## reaction YCl₂Br(g) → YCl₂(g) + Br(g)
ωB97M-V//ωB97X-D3(BJ) results
remark: not checked against measurements
BDE at 0 K: 4.61 eV

## gas-phase dissociation SiMe(OH)3 → SiMe(OH)2 + OH
ωB97M-V//ωB97X-D3(BJ) results
remark: not checked against measurements
BDE at 0 K: 5.85 eV

## the gas-phase dissociation InMe(OAc) → In(OAc) + CH3
CCSD(T)//ωB97X-D3(BJ) results
remark: not checked against measurements
BDE at 0 K: 0.68 eV

## the gas-phase dissociation AlMe2(OH2) → AlMe2 + H2O
ωB97M-V//ωB97X-D3(BJ) results
remark: not checked against measurements
BDE at 0 K: 0.50 eV

## the gas-phase dissociation LaF → La + F
B2GP-PLYP-D3(BJ)//ωB97X-D3(BJ) results
remark: not checked against measurements; includes a large, rough spin-orbit shift; spin-contaminated; an atom's spin-orbit lowering may be too small
BDE at 0 K: 6.61 eV

## the gas-phase dissociation AlMe(iPr) → AlMe + iPr
B2GP-PLYP-D3(BJ)//ωB97X-D3(BJ) results
remark: not checked against measurements
BDE at 0 K: 1.42 eV

## the gas-phase dissociation InMe2(NSi2H6) → InMe2 + NSi2H6
r2SCAN-D4//ωB97X-D3(BJ) results
remark: not checked against measurements
BDE at 0 K: 3.42 eV

## reaction BCl₂(OH₂)(g) → BCl(OH₂)(g) + Cl(g)
ωB97M-V//ωB97X-D3(BJ) results
remark: not checked against measurements; a ligand is only loosely held, with no true bond
BDE at 0 K: 3.61 eV

## gas-phase dissociation SnH3(iPr) → SnH2(iPr) + H
PBE0-D3(BJ)//ωB97X-D3(BJ) results
remark: not checked against measurements
BDE at 0 K: 3.09 eV

## reaction HNC(g) → CN(g) + H(g), parent molecule: hydrogen isocyanide
ωB97M-V//ωB97X-D3(BJ) results
remark: not checked against measurements; unsure, as CCSD(T) disagrees
BDE at 0 K: 5.12 eV

## gas-phase dissociation MoO2(NMe2)2 → MoO(NMe2)2 + O
r2SCAN-D4//ωB97X-D3(BJ) results
remark: not checked against measurements
BDE at 0 K: 7.06 eV

## gas-phase dissociation HfCp → Hf + Cp
B2GP-PLYP-D3(BJ)//ωB97X-D3(BJ) results
remark: not checked against measurements; spin-contaminated; an atom's spin-orbit lowering may be too small
BDE at 0 K: 4.32 eV

## unimolecular decomposition of H₂NCH₂CH₂NH₂ to 2 CH₂NH₂ in the gas phase, parent molecule: ethylenediamine
PBE0-D3(BJ)//ωB97X-D3(BJ) results
remark: not checked against measurements
BDE at 0 K: 3.02 eV

## gas-phase dissociation Co(CO)(NO)(NCMe) → Co(CO)(NCMe) + NO, NCMe: acetonitrile
PBE0-D3(BJ)//ωB97X-D3(BJ) results
remark: not checked against measurements; the double hybrid and the other functionals disagree
BDE at 0 K: 1.70 eV

## cleavage of the TaF₅–NH₃ bond in gas-phase TaF₅(NH₃)
PBE0-D3(BJ)//ωB97X-D3(BJ) results
remark: not checked against measurements
BDE at 0 K: 1.28 eV

## the gas-phase dissociation FeCp(SiH3)(CO) → FeCp(CO) + SiH3
r2SCAN-D4//ωB97X-D3(BJ) results
remark: not checked against measurements
BDE at 0 K: 2.11 eV

## gas-phase dissociation ZnEt(OMe) → Zn(OMe) + C2H5
B2GP-PLYP-D3(BJ)//ωB97X-D3(BJ) results
remark: not checked against measurements
BDE at 0 K: 2.89 eV

## the gas-phase dissociation TiF3(NMe2) → TiF2(NMe2) + F
r2SCAN-D4//ωB97X-D3(BJ) results
remark: not checked against measurements
BDE at 0 K: 6.07 eV

## the gas-phase dissociation Ga(C5Me5)Me2 → Ga(C5Me5)Me + CH3
ωB97M-V//ωB97X-D3(BJ) results
remark: not checked against measurements
BDE at 0 K: 3.03 eV

## reaction CF₃Br(g) → CF₂Br(g) + F(g)
PBE0-D3(BJ)//ωB97X-D3(BJ) results
remark: not checked against measurements
BDE at 0 K: 5.05 eV

## the gas-phase dissociation NbF5(CO) → NbF5 + CO
PBE0-D3(BJ)//ωB97X-D3(BJ) results
remark: not checked against measurements
BDE at 0 K: 0.32 eV

## the gas-phase dissociation MoFCl4 → MoFCl3 + Cl
B2GP-PLYP-D3(BJ)//ωB97X-D3(BJ) results
remark: not checked against measurements
BDE at 0 K: 2.21 eV

## the gas-phase dissociation SiF3(SMe) → SiF2(SMe) + F
B2GP-PLYP-D3(BJ)//ωB97X-D3(BJ) results
remark: not checked against measurements
BDE at 0 K: 6.79 eV

## the gas-phase dissociation ZnEt(NHtBu) → Zn(NHtBu) + C2H5
r2SCAN-D4//ωB97X-D3(BJ) results
remark: not checked against measurements
BDE at 0 K: 2.73 eV

## reaction ZnF(OH)(g) → Zn(OH)(g) + F(g)
r2SCAN-D4//ωB97X-D3(BJ) results
remark: not checked against measurements
BDE at 0 K: 5.21 eV

## reaction TaHF₂(g) → TaHF(g) + F(g)
PBE0-D3(BJ)//ωB97X-D3(BJ) results
remark: not checked against measurements; a ground state's spin is unsure
BDE at 0 K: 6.79 eV

## reaction SiHCl₂(g) → SiCl₂(g) + H(g)
PBE0-D3(BJ)//ωB97X-D3(BJ) results
remark: not checked against measurements
BDE at 0 K: 2.06 eV

## the gas-phase dissociation MoCl4I → MoCl3I + Cl
r2SCAN-D4//ωB97X-D3(BJ) results
remark: not checked against measurements
BDE at 0 K: 2.12 eV

## the gas-phase dissociation PbF → Pb + F
B2GP-PLYP-D3(BJ)//ωB97X-D3(BJ) results
remark: not checked against measurements; an atom's spin-orbit lowering may be too small
BDE at 0 K: 4.11 eV

## the gas-phase dissociation Ir(MeCp)(chd) → Ir(chd) + MeCp, chd: 1,3-cyclohexadiene
r2SCAN-D4//ωB97X-D3(BJ) results
remark: not checked against measurements
BDE at 0 K: 5.18 eV

## gas-phase dissociation MoCl3(NEt2) → MoCl3 + NEt2
B2GP-PLYP-D3(BJ)//ωB97X-D3(BJ) results
remark: not checked against measurements
BDE at 0 K: 3.17 eV

## reaction InHBr₂(g) → InBr₂(g) + H(g)
ωB97M-V//ωB97X-D3(BJ) results
remark: not checked against measurements
BDE at 0 K: 2.81 eV